Calculated properties

- La<sub>3</sub>AlBr<sub>3</sub> (Pm-3m, #221): r2SCAN+rVV10 magnetic moment 0.00 μB/atom
- YB (R-3m, #166): r2SCAN magnetic moment 0.00 μB/atom
- NaBiTe<sub>2</sub> (R-3m, #166): HSE06+D3 magnetic moment 0.00 μB/atom
- YMn4Si2 (#65): r2SCAN magnetic moment 0.00 μB/atom
- NiRhAl<sub>2</sub> (P4/mmm, #123): r2SCAN magnetic moment 0.00 μB/atom
- Ru<sub>2</sub>Pt (I4/mmm, #139): r2SCAN magnetic moment 0.00 μB/atom
- Ga<sub>4</sub>TeSe<sub>3</sub> (P6<sub>3</sub>mc, #186): r2SCAN+rVV10 magnetic moment 0.00 μB/atom
- stannite copper zinc silicon sulfide: r2SCAN magnetic moment 0.00 μB/atom
- Ag<sub>15</sub>CuCd<sub>8</sub>Si<sub>8</sub>S<sub>32</sub> (P1, #1): r2SCANh magnetic moment 0.00 μB/atom
- Nb<sub>3</sub>Se<sub>4</sub>S<sub>2</sub> (C2/m, #12): r2SCAN+rVV10 magnetic moment 0.00 μB/atom
- RbC<sub>4</sub>O<sub>3</sub>N<sub>2</sub>H<sub>4</sub>I (P2<sub>1</sub>/c, #14): r2SCAN magnetic moment 0.00 μB/atom
- Tb<sub>2</sub>Rh<sub>3</sub>Ge (R-3m, #166): r2SCAN (remark: 4f moments left out) magnetic moment 0.00 μB/atom